Simulation summary

* F/Ge(111) at a coverage of one F on every top-layer Ge atom, etch step (*Ge)2GeF2 + H2O(g) → (*Ge)GeF2(OH) + *GeH (H2O breaking the Ge-Ge back bond; once the site has reacted with 1 F2), simulation box with 1.25 nm² in-plane area: r2SCAN+rVV10 (remark: an adsorbed atom starts beneath the surface) d(Ge–O) of the new bond in the product 1.77 angstrom, d(Ge–H) of the new bond in the product 1.50 angstrom
* reactant complex (RC) for TaI5 + (CH3)2NNH2 → Ta(CH3N(CH3)NH)I4 + HI (protolysis, gas phase), singlet spin state: ωB97M-V//ωB97X-D3(BJ) (remark: not checked against measurements) 298 K enthalpy referenced to the isolated reactants -107.9 kJ mol⁻¹
* diffusion of the pair of substitutional Mo and a vacancy on Al sites along the Σ3 (112)[1-10] symmetric tilt grain boundary in CsCl-type IrAl: r2SCAN (remark: not checked against measurements; not relaxed in its magnetic state) barrier height for diffusive migration along [1-10] 2.81 eV
* zircon (ZrSiO4), (Vac_O + N_O) complex, lowest-energy configuration for each charge state: DD-r2SCAN (remark: the spin is unsure; the pair may not be bound; its two charges lie on unlike sites or axes; not checked against measurements) trap level E_t − E_v (-1/-3) 7.12 eV, dε(-1/-3)/dP, referenced to the VBM 21 meV/GPa, pressure coefficient of the (-1/-3) transition level relative to the conduction band, as depth below the CBM 6 meV/GPa
* bilayer of BiTeI (Te-Bi-I from the bottom) in AbC CaB stacking, registry given bottom first, anions in caps: HSE06-D3(BJ) on r2SCAN+rVV10 geometries (remark: not checked against measurements; sensitive to the layer spacing, which this method didn't relax) E − E(AbC AbC) 155.63 meV per unit cell
* β-Si3N4(0001) surface with 6.0 NH2 and 6.0 NH groups per nm², etch step (*N)2(*NH)Si(NH2) + HF(g) + HF(g) → (*N)(*NH)SiF(NH2) + *NH + HF(g) (HF breaking the Si-N back bond (to *N), with a second HF as the proton's relay), periodic surface cell, 1.50 nm² in area: HSE06-D3(BJ)//r2SCAN+rVV10 (remark: r2SCAN+rVV10 missed its lab check on barriers; a higher saddle may lie on the way; the saddle covers only a later part of the step) E_a from the adsorbed state 1.95 eV, energy of the TS referenced to the separated reactants 0.51 eV
* α-cristobalite SiO2(101) with 4.9 single silanols per nm², reaction O-SiH2(NHtBu)* + NH2 → O-SiH(NHtBu)* + NH3 (hydrogen abstraction by a radical; following O-H* + SiH2(NHtBu)2 → O-SiH2(NHtBu)* + tBuNH2; the grafted Si is bonded to one O of the surface), 1.63 nm² cell: RPBE//r2SCAN+rVV10 (remark: not checked against measurements; no other adsorption site was searched) adsorption energy prior to reaction (negative values indicate binding) -0.10 eV
* Al3YN4 (space group Cm), point defect Mn_Al, alloy with ordered site occupancy, 2a crystallographic site with 4 adjacent nitrogen atoms, 1.95 Å away on average: r2SCAN with HSE06 band edges (remark: this method missed its lab check on levels) ZPL position for hole capture by a center of charge -1 2.08 eV, structural relaxation energy after a defect of charge -1 captures a hole 0.68 eV, average phonon energy for hole capture in charge state -1 67 meV, Huang–Rhys factor S (lower bound, hole capture, q = -1) 10.2, classical barrier height E_b for nonradiative h⁺ capture at q = -1 0.72 eV, free-to-bound emission linewidth at room temperature (hole capture in charge state -1) 0.54 eV
* Ta (space group Im-3m), Y on Ta's site at the 1/2⟨111⟩ screw dislocation, Burgers vector 1/2⟨111⟩, line along ⟨111⟩, one defect per 8.5 Å of line: PBEsol nearest-neighbor distance of Y in the bulk 2.92 angstrom, Löwdin charge of Y in the bulk -0.34 e
* reaction Ir(Cp)* + H* → Ir* + CpH* on Ir(100): rev-vdW-DF2 (remark: this method missed its lab check; only an estimate, as no saddle converged) barrier height from the separately adsorbed reactants 2.25 eV
* individual Ge atom on an uncovered TiC(100) substrate: transition-state theory on rev-vdW-DF2 with r2SCAN+rVV10's prefactor (remark: the same calculation in r2SCAN+rVV10 missed its lab check on barriers) hopping rate per path in the easiest direction at 25 °C 6.1e+09 s⁻¹, hopping rate per path in the easiest direction at 100 °C 1.8e+10 s⁻¹, hopping rate per path in the easiest direction at 250 °C 6.2e+10 s⁻¹
* amorphous indium gallium zinc oxide with an atomic ratio of In:Ga:Zn = 1:2:1, In atom (with a share of the trapped electrons; neighbours O at 2.10, 2.19, 2.25 and 2.30 Å; nearest metal Ga at 2.67 Å; 1.52 Å from the defect) at an O vacancy with one H 3.5 Å away (charge -1; as H on metal; the missing O was bonded to 1 In and 2 Ga; the metals nearest to the vacant site are In at 1.5 Å, Ga at 1.7 Å, In at 2.6 Å, Ga at 2.9 Å and Ga at 3.2 Å): r2SCAN (remark: not checked against measurements; a learned potential made the glass; metals trap two of the electrons, and in HSE06 such forms are almost never as stable as charge +1; without the cell's charged background, about 0.2 eV higher per unit of positive charge; with the core hole its sign may differ) In 1s binding energy shift in the initial-state approximation, relative to the In mean in the pristine film -0.37 eV, initial-state In 1s core-level binding energy shift relative to the same atom in the defect-free structure -0.07 eV
* amorphous In-Ga oxide (In:Ga = 2:1), In atom (with a share of the trapped electrons; neighbours O at 2.11, 2.16, 2.31 and 2.48 Å; nearest metal Ga at 2.65 Å; 1.61 Å from the defect) at an O vacancy holding one H (charge -1; as H on metal; the missing O was bonded to 2 In and 1 Ga; nearest metals In at 1.6 Å, Ga at 1.8 Å, In at 2.2 Å, In at 3.5 Å and In at 3.5 Å): LAK ΔSCF on r2SCAN geometries (remark: not checked against measurements; a learned potential made the glass; it may ionize in a larger cell; metals trap two of the electrons, and in HSE06 such forms are almost never as stable as charge +1; without the cell's charged background, about 0.2 eV higher per unit of positive charge) In 3d XPS binding energy shift vs. the mean over In atoms in the defect-free film -0.46 eV
* Zr (space group P63/mmc), Zn on Zr's site at the prismatic ⟨a⟩ edge dislocation, Burgers vector 1/3⟨11-20⟩, line along [0001], glide plane (1-100), one defect per 10.2 Å of line: r2SCAN on PBEsol geometries (remark: this method missed its lab check in other metals) defect–dislocation binding energy, positive for attraction 0.71 eV
* gaseous WCl5(NHMe), name: pentachloro(methylamido)tungsten: binary-encounter-Bethe (BEB) theory on G0W0 levels//ωB97X-D3(BJ) (remark: not checked against measurements) Maxwellian electron-impact ionization rate coefficient at T_e = 2 eV 6.1e-16 m³/s, Maxwellian electron-impact ionization rate coefficient at T_e = 3 eV 5.6e-15 m³/s, Maxwellian electron-impact ionization rate coefficient at T_e = 5 eV 3.8e-14 m³/s, Maxwellian electron-impact ionization rate coefficient at T_e = 10 eV 2e-13 m³/s
* Hf(CH3)* dissociation to Hf(CH2)* + H* on the HfN(100) surface exposing both Hf and N: r2SCAN+rVV10//rev-vdW-DF2 (remark: the same calculation in rev-vdW-DF2 missed its lab check; the barrier may be too low, as DFT didn't follow the whole path) forward activation barrier from the adsorbed reactant 0.60 eV
* hydrolysis of the Si–O bond in the SiO2 cluster model SiF3-OSi(OH)3 by H2O in aqueous solution, 1 extra explicit H2O, pure water, associative mechanism: ωB97M-V/SMD//B3LYP-D4 (remark: this method missed its lab check; the vibrations don't confirm a saddle) electronic energy of the third transition state (hydrogen transfer) with respect to the separated reactants -5.4 kJ mol⁻¹
* dimerized silicon (100)-(2×1) with one Si–H bond per dimer atom, reaction Si-H* + AlH3(NMe3) → Si-AlH2(NMe3)* + H2 (ligand exchange on a hydrogen-ended surface), simulation box cross-sectional area: 1.18 nm2: transition-state theory on HSE06-D3(BJ)//r2SCAN+rVV10 with a CCSD(T) cluster correction (remark: not checked against measurements) log10 surface reaction rate constant (s⁻¹, from the adsorbed state, 100 °C) -7.3, log10 surface reaction rate constant (s⁻¹, from the adsorbed state, 200 °C) -3.0, log10 surface reaction rate constant (s⁻¹, from the adsorbed state, 300 °C) -0.2, log10 surface reaction rate constant (s⁻¹, from the adsorbed state, 400 °C) 1.7
* additional Ar atom in a-WN, in one cell, at the most stable site, with nearby atoms W 2.54, N 2.59, N 2.62, N 2.64, N 2.68, W 2.90, W 2.92, W 3.15, W 3.19 Å away, without zero-point energy: r2SCAN (remark: not checked against measurements; a most stable site has a host atom moved to another place, and a lower one may have been missed; a learned potential made the glass) insertion energy at the most favourable site per atom, with respect to Ar gas 4.65 eV
* hydrogenated amorphous silicon-carbon alloy (a-SiC:H) with 42 at.% H (model composition Si40C44H60), reaction Si-C + HCl → Si-Cl + H-C of one molecule with one Si-C bond, at a typical 1.92 Å Si–C bond (attacked Si with CN = 4 to C, leaving C bound to 2 H + 2 Si, angles 103°, 109° and 120° to the bond), at the saddle point: r2SCAN+rVV10 (remark: the glass is a bond-switching model) imaginary frequency (rest of the glass fixed) 99 cm⁻¹, d(Si–C) between the attacked and leaving atoms 2.18 angstrom, distance between the attacked Si and the Cl of the molecule 3.38 angstrom, distance between the Cl of the molecule and the transferred H 1.77 angstrom, r(leaving C···transferred H) 1.20 angstrom
* Zn/Hf co-substituted Al0.67Sc0.33N in the layered hexagonal phase, kept flat, with cation-site fractions of 4.17% and 4.17%, respectively, cell and ions relaxed to zero stress, single Al28Sc16Hf2Zn2N48 SQS cell: r2SCAN+rVV10 (remark: not checked against measurements) lattice constant a 3.452 angstrom, c 4.326 angstrom
* gas-phase protolysis Co(EtCp)2 + CH3OH → Co(CH3O)(EtCp) + EtCpH, EtCpH: 1-ethylcyclopentadiene: PW6B95-D3(BJ)//ωB97X-D3(BJ) (remark: the same calculation in ωB97M-V missed its lab check on activation energies; the saddle lies below the separated products; part of the path wasn't followed, so the barrier may be higher) ΔH‡ (298 K, doublet path, vs. separated reactants) 103.0 kJ mol⁻¹
* SiO2 on strained Si0.75Ge0.25(001), lattice-matched in-plane to Si, Si dangling bond (backed by two Si and one Ge, a centre of the Pb family) with added Cl near the interface, within Si0.75Ge0.25, 0.9 Å from interface no. 1: HSE06 (remark: one site in one model; shallow levels aren't counted; a lower structure may be missing) charge state stable throughout the band gap of Si0.75Ge0.25 0.00 e
* Cl diffusion in bulk hcp Ru: RPBE (remark: the same calculation in r2SCAN missed its lab check) diffusion barrier of the Cl_RuV_Ru pair 2.73 eV, migration barrier of the Cl interstitial or interstitialcy 0.82 eV
* adsorbed C atom on CO-precovered Rh(211), CO precoverage 9.4 × 10¹⁴ cm⁻², slab area 1.07 × 10⁻¹⁴ cm² per cell: rev-vdW-DF2 adsorbate net charge from Bader charge analysis -0.51 e, ΔΦ_ads -0.05 eV, maximum harmonic vibrational wavenumber of the adsorbate 639 cm⁻¹
* ZrB2 (space group P6/mmm), germanium diffusion via vacancies, substitutional on the Zr site, paired with V_Zr: RPBE on r2SCAN geometries (remark: not checked against measurements; activation energies built on it missed their lab check) migration energy in the (001) plane 4.27 eV, upper bound on the 3D migration barrier 8.02 eV, E_saddle,max (solute hops) − E_min (solute–vacancy pair) 4.27 eV
* stack of two WSSe monolayers with opposing dipoles (Se-W-S/S-W-Se) in the AbA BcB arrangement, under 2 GPa of vertical compressive stress, atomic planes lettered upward, capitals mark anions: LDA (remark: not checked against measurements) VB edge position relative to E_vac on the upper side -4.555 eV, conduction band edge with respect to the vacuum level above the slab -3.756 eV
* the reaction SiH2Cl2* → SiHCl2* + H* on Si-terminated NbSi2(10-12) precovered with 7.8 CH3O per nm², 1.53 nm² cell: harmonic transition-state theory on optB88-vdW//rev-vdW-DF2 (remark: the same calculation in rev-vdW-DF2 missed its lab check on clean surfaces' barriers; the surface itself rearranges; an adsorbed state may be short-lived; it may split as it lands; the saddle has no imaginary mode on a rigid slab; the layer rearranges into a higher form than its reference, and a lower one may exist) decadic logarithm of the forward rate coefficient in s⁻¹ at 200 °C -5.7, decadic logarithm of the forward rate coefficient in s⁻¹ at 300 °C -2.9, decadic logarithm of the forward rate coefficient in s⁻¹ at 400 °C -1.0
* gaseous RhCp(C2H4)(CO), name: carbonyl(cyclopentadienyl)(ethylene)rhodium: binary-encounter-Bethe (BEB) theory on G0W0 levels//ωB97X-D3(BJ) (remark: not checked against measurements) total cross section for ionization by electron impact at 50 eV 26.3 Å², total cross section for ionization by electron impact at 70 eV 27.8 Å², total cross section for ionization by electron impact at 100 eV 27.1 Å², total cross section for ionization by electron impact at 200 eV 21.7 Å², total cross section for ionization by electron impact at 500 eV 12.9 Å², total cross section for ionization by electron impact at 1000 eV 7.84 Å²
* GaInZnO4 (space group R3m), point defect Br_O, ordered model, O site with 1 Ga and 3 Zn neighbors, q = +1, defect density 1e20 cm⁻³, without phonon-carrier scattering: PBEsol (partly with r2SCAN force constants) + T-matrix and Boltzmann transport (remark: the same calculation in r2SCAN missed its lab check on dopants that give free carriers; the defect's scattering is probably a little low; the real, disordered material conducts heat much less well) mode-averaged phonon-defect scattering rate at 0.5 THz with only the interatomic force constants (IFCs) perturbed 0.0072 ns⁻¹, mode-averaged phonon-defect scattering rate at 1 THz with only the interatomic force constants (IFCs) perturbed 0.17 ns⁻¹, mode-averaged phonon-defect scattering rate at 1.5 THz with only the interatomic force constants (IFCs) perturbed 1.8 ns⁻¹, mode-averaged phonon-defect scattering rate at 2 THz with only the interatomic force constants (IFCs) perturbed 36 ns⁻¹, mode-averaged phonon-defect scattering rate at 3 THz with only the interatomic force constants (IFCs) perturbed 64 ns⁻¹, mode-averaged phonon-defect scattering rate at 4 THz with only the interatomic force constants (IFCs) perturbed 58 ns⁻¹
* reaction Ti(CH3)2Cp2* + H* → Ti(CH3)2(Cp)* + CpH* on Si-terminated TiSi(210) (axes b < c < a): optB88-vdW//rev-vdW-DF2 (remark: this method puts whole depositions too far uphill) energy change of the surface reaction, each species adsorbed on its own -0.35 eV
* the aqueous oxidation of the Si-Ge bond of Si(GeH3)(OH)2-GeH3 (a cluster model of SiGe) by HO2⁻, no further explicit waters, etchant at 1 mol/L, multistep oxidation: ωB97M-V/SMD//B3LYP-D4 (remark: this method missed its lab check; the change with temperature is unreliable; with so few waters the barrier may be far off; ωB97M-V's barriers for Ge and SiGe are far above those from measured etch rates) Gibbs energy of activation at 80 °C taken as the largest increase from the reactants or any preceding minimum 31.5 kJ mol⁻¹, log10(k_Eyring/s⁻¹) per bond at 80 °C with 1 mol/L etchant 8.2